{"formula": "RuPd2NiGe2", "sg": "P-4m2", "case": "iron replacing ruthenium (FeRu), 1 in 4", "xc": "GGA-PBE", "energy of substitution [eV]": -0.21}
{"formula": "TiMo2SiC4", "sg": "P3m1", "case": "tantalum replacing molybdenum (TaMo) (site 4 of 4), 25% Ta", "xc": "r²SCAN", "length of lattice vector a [Å]": 3.215, "c lattice constant [Å]": 22.21, "mean dopant-site bond length (CN = 4) [Å]": 2.046, "volume change per atom [%]": 1.427}
{"formula": "W3MoSSe7", "sg": "P3m1", "xc": "rev-vdW-DF2", "length of lattice vector a [Å]": 3.285, "c lattice constant [Å]": 25.99}
{"formula": "PtCu3Al8", "sg": "C222", "case": "neutral Al vacancy (next to 11 Al, 2 Cu and 2 Pt), 36-atom cell", "xc": "GGA-PBEsol", "density of states within about 0.4 eV of the Fermi energy [states/eV per atom]": 0.378}
{"formula": "Al7InSb7As", "sg": "Cm", "xc": "PBEsol0", "remark": "doubtful: it includes the strain energy of another functional's geometry", "ΔE_mix vs. Fmm2 In8Sb7As and Fmm2 Al8Sb7As [meV/atom]": 1.492}
{"formula": "RuIr2NiSi8", "sg": "Cmmm", "case": "gallium replacing iridium (GaIr), 1 in 4", "xc": "r²SCAN", "density of states within about 0.4 eV of the Fermi energy [states/eV per atom]": 0.259}
{"formula": "NiSi2", "sg": "P-3m1", "case": "(11-20) slab, 7.1 Å film", "xc": "GGA-PBE", "remark": "doubtful: it includes the strain energy of another functional's geometry", "surface formation energy [J m-2]": 1.19}
{"formula": "TaMoS2Se2", "sg": "P3m1", "case": "phosphorus replacing sulfur (PS) (next to 3 Ta), 1 in 8", "xc": "vdW-DF-C09", "density of states within about 0.4 eV of the Fermi energy [states/eV per atom]": 0.364}
{"formula": "WMo3Se2Te6", "sg": "P3m1", "case": "neutral vacant molybdenum site (VMo) (site 1 of 3), 36-atom cell, from the pure elements", "xc": "GGA-PBE", "remark": "doubtful: it includes the strain energy of another functional's geometry", "E_form [eV]": 3.50}
{"formula": "CdBr2", "case": "gallium replacing cadmium (GaCd) in a sheet, 1 in 12", "xc": "GGA-PBE", "electron affinity χ [eV]": 5.26}
{"formula": "ZrTiSi2", "sg": "Pmn21", "case": "(010) surface, 6.8 Å film", "xc": "r²SCAN", "density of states within about 0.2 eV of the Fermi energy [states/eV per atom]": 0.463}
{"formula": "WMoS3Te", "sg": "P3m1", "case": "bismuth replacing tellurium (BiTe), 1 in 4", "xc": "PET-OMat-S+D3(BJ) (machine-learned potential)", "energy of substitution [eV]": 0.82}